Computed values

| crystal | symmetry | system | measured | theory | remark | surface energy [J/m²] |
|---|---|---|---|---|---|---|
| brookite titanium dioxide | Pbca, No. 61 | (001) facet | TiO2 (brookite, Pbca): mean surface energy = 1 J/m² (calorimetry) | r²SCAN | - | 1.05 |
| AgCuHgGeTe4 | I-4 | (121) surface | - | r²SCAN | - | 0.34 |
| triclinic BaSr2Ge3O9 | P-1, No. 2 | (001) facet | - | r²SCAN | - | 0.41 |
| tetragonal GaAlBi2 | I-42d, No. 122 | (101) facet | - | r2SCAN+rVV10 | - | 0.63 |
| cubic Cs3BiTe3 | P213, No. 198 | (201) facet | - | r2SCAN+rVV10 | - | 0.26 |
| tetragonal K2ZnV2O7 | P-421m, No. 113 | (101) facet | - | r2SCAN+U | - | 0.43 |
| trigonal LuCuZnAs2 | P3m1, No. 156 | (01-12) facet | - | r²SCAN | - | 0.69 |
| Ta3Mo3N4 | P4mm | (001) surface | - | r²SCAN | - | 1.36 |
| monoclinic LiCa3Ni8O16 | Pm, No. 6 | (302) facet | - | r²SCAN | - | 1.34 |
| tetragonal Cu2In9O2N6 | I-4m2, No. 119 | (107) facet | - | r²SCAN | - | 1.00 |
| HgCdTe2 | F-43m | (210) surface | - | r2SCAN+rVV10 | - | 0.43 |
| rhombohedral Bi4CuSnIr7Te3Se8 | R3, No. 146 | (0001) facet | - | r²SCAN | may be polar | 1.03 |
| cubic LiLaMg2 | Fm-3m, No. 225 | (331) facet | - | r²SCAN | - | 0.80 |
| hexagonal Hf3ZrN4 | P63/mmc, No. 194 | (10-11) facet | - | r²SCAN | - | 2.23 |
| cubic ScIr3B | Pm-3m, No. 221 | (100) facet | - | r2SCAN+rVV10 | - | 2.48 |
| Sc3C4 | P4/mcc | (110) surface | - | r²SCAN | - | 1.52 |
| rhombohedral GaAlSb2 | R3m, No. 160 | (11-26) facet | - | r2SCAN+rVV10 | - | 0.81 |
| tetragonal MgCuSb | I-4c2, No. 120 | (112) facet | - | r2SCAN+rVV10 | may be polar | 0.84 |
| LiCaSbSiO6 | P42/n | (210) surface | - | r²SCAN | may be polar | 1.53 |
| tetragonal AgZnIn4 | P4/nbm, No. 125 | (211) facet | - | r²SCAN | - | 0.53 |
| hexagonal TiAl5 | P6322, No. 182 | (11-21) facet | - | r²SCAN | - | 1.27 |
| orthorhombic TlYNi2O7 | Imma, No. 74 | (101) facet, nonmagnetic calculation | - | r2SCAN+U | may be polar | 1.32 |
| orthorhombic HgGeSe3 | P2221, No. 17 | (100) facet | - | r2SCAN+rVV10 | - | 0.26 |
| Cr9C7N2 | P-6m2 | (11-20) surface, no spin | - | r²SCAN | - | 3.72 |
| tetragonal bismuth oxide (Bi2O3) | P-421c, No. 114 | (001) facet | - | r²SCAN | - | 0.39 |
| orthorhombic Sc3Os2IrGe2B | Amm2, No. 38 | (111) facet | - | r²SCAN | - | 2.07 |
| orthorhombic magnesium silicon nitride | - | (210) facet | - | r²SCAN | may be polar | 2.33 |
| orthorhombic In4AsP3 | Amm2, No. 38 | (124) facet | - | r2SCAN+rVV10 | - | 0.80 |
| monoclinic AgSi2As3 | Cc, No. 9 | (13-3) facet | - | r2SCAN+rVV10 | - | 0.70 |
| LiCo2Ga3 | P-3m1 | (10-10) surface | - | r²SCAN | - | 1.24 |
| Mg3N2 | P63/mmc | (10-10) surface | - | r²SCAN | - | 1.32 |
| MgCd3Sb8 | C222 | (110) surface | - | r2SCAN+rVV10 | - | 0.56 |